Simulation summary

With r²SCAN+rVV10, we obtain for Rb$_2$MoSe$_4$ (Pnma, #62) (remark: without LO-TO splitting) an ω$_{max}$(Γ) of 362 1/cm.
Calculations on RbCdScTe$_3$ (Cmcm, #63) with PBEsol (remark: without LO-TO splitting) yield an ω$_{max}$(Γ) of 219 1/cm.
Calculations on sodium tetrabromoaluminate (Cmcm, #63) with r²SCAN+rVV10 (remark: without LO-TO splitting) yield an ω$_{max}$(Γ) of 412 1/cm.
With r²SCAN+rVV10, we obtain for Li$_3$TlCl$_6$ (R3, #146) (remark: without LO-TO splitting) an ω$_{max}$(Γ) of 293 1/cm.
With PBEsol, we obtain for Na2NbVO6 (R3) (remark: without LO-TO splitting) an ω$_{max}$(Γ) of 804 1/cm.
With r2SCAN, we obtain for YGaO$_3$ (P6$_3$/mmc, #194) (remark: without LO-TO splitting) an ω$_{max}$(Γ) of 732 1/cm.
Calculations on magnesium telluromolybdate (P2$_1$2$_1$2, #18) with r²SCAN+rVV10 (remark: without LO-TO splitting) yield an ω$_{max}$(Γ) of 979 1/cm.
With r2SCAN, we obtain for K3(CO3)F (R3m) (remark: without LO-TO splitting) an ω$_{max}$(Γ) of 1382 1/cm.
With r²SCAN+rVV10, we obtain for K$_2$Sn(BO$_3$)$_2$ (R-3m, #166) (remark: without LO-TO splitting) an ω$_{max}$(Γ) of 1237 1/cm.
Calculations on magnesium hexafluorosilicate (R-3, #148) with r2SCAN (remark: without LO-TO splitting) yield an ω$_{max}$(Γ) of 729 1/cm.
With r²SCAN+D4, we obtain for BiThO$_3$(IO$_3$) (Pc, #7) (remark: without LO-TO splitting) an ω$_{max}$(Γ) of 789 1/cm.
With r2SCAN, we obtain for Na$_6$BiTeF (Cmcm, #63) (remark: without LO-TO splitting) an ω$_{max}$(Γ) of 334 1/cm.